formula, symmetry, theory, remark, heat of formation [eV per atom]
MoW₃Ir₂Cu₂ intermetallic, C222, TM, doubtful: it includes the strain energy of another functional's geometry, 0.1
Cd4MgSe2Te3, R3m, optB88-vdW, doubtful: it includes the strain energy of another functional's geometry, -0.6